Simulation summary

[PBEsol] B2 FeV, -0.5% biaxial strain in the (001) plane: density = 7.777 g/cc, avg. NN distance r_NN = 2.456 Å, minimum distance from Fe to its nearest neighbors = 2.456 Å, maximum distance from Fe to its first-shell neighbors = 2.456 Å, out-of-plane strain ε_⊥ for the (001) orientation = 0.731 %
[PBEsol] CaI2, freestanding sheet: electron effective mass m* = 0.60 m0
[PBE] WTiSi2 in P-6m2: near-Fermi-level density of states (DOS, window half-width ≈ 0.2 eV) = 0.436 states/eV per atom, mean magnitude of the group velocity on the Fermi surface = 4.436 10⁵ m/s
[r2SCAN] α-CW, -4.5% biaxial strain in the (0001) plane: near-Fermi-level density of states (DOS, window half-width ≈ 0.2 eV) = 0.146 states/eV per atom